{"compound": "CeRb₂Se₄Sn", "space_group": "P2/m", "method": "r2SCAN+rVV10", "ΔHf [eV per atom]": -1.41}
{"compound": "Cu₄PdZn", "space_group": "C2/m", "method": "r²SCAN", "volume [Å³ per atom]": 12.4}
{"compound": "BiMg₄Ni", "space_group": "C2/c", "method": "r²SCAN", "EFG Vzz (Ni) [×10²¹ V/m²]": -4.31, "Ni quadrupolar asymmetry parameter ηQ": 0.01, "Ni NQCC (absolute value) [MHz]": 16.9, "maximum nickel nuclear quadrupole resonance (NQR) frequency [MHz]": 8.44, "EFG Vzz (Bi) [×10²¹ V/m²]": 15.0, "Bi quadrupolar asymmetry parameter ηQ": 0.94}
{"compound": "Tl2AgSbCl6", "space_group": "P21/c", "method": "r2SCAN+rVV10", "EFG Vzz (Tl) [×10²¹ V/m²]": -3.09, "Tl quadrupolar asymmetry parameter ηQ": 0.79, "EFG Vzz (Ag) [×10²¹ V/m²]": -1.09, "Ag quadrupolar asymmetry parameter ηQ": 0.78, "EFG Vzz (Sb) [×10²¹ V/m²]": 0.41, "Sb quadrupolar asymmetry parameter ηQ": 0.37}